Computed values

## TaSi7C4Ge4 (P3m1, No. 156)
rev-vdW-DF2 results
calculated density: 4.989 g/cm^3
average nearest-neighbor distance: 2.128 angstrom
a: 3.034 angstrom
length of lattice vector c: 29.90 angstrom
avg. NN distance at the Ta site (10 neighbors): 2.904 angstrom

## ordered SnHf0.5Ti0.5O3 (I4mm, No. 107), under 4 GPa
DFT-PBEsol results
atomic volume: 12.8 Å3/atom